Calculated properties

formula, case, functional, remark, activation energy from the local Arrhenius slope for gaseous product desorption at 250 °C [eV], base-10 logarithm of the product desorption rate constant in s⁻¹ at 250 °C
a-SiO₂ (4.1 OH/nm²), "reaction O-H* + SiMe3Cl → O-SiMe3* + HCl (SiMe3Cl = chlorotrimethylsilane), cell footprint 1.45 nm², gas pressure set to 10 Pa", transition-state theory on HSE06-D3(BJ)//r²SCAN+rVV10, not checked against measurements; one patch of a glass that a learned potential made; the slab has a lower form, 0.28, 12.7